Computed values

According to SevenNet-l3i5 (machine-learned potential), Al2AuCo2FeTi2 [#115] (remark: not the ground state; doubtful: it relaxed to a cell whose proportions differ from the given one's by over 8%; without LO-TO splitting) has a highest phonon wavenumber at q = 0 (without LO–TO splitting) of 332 1/cm.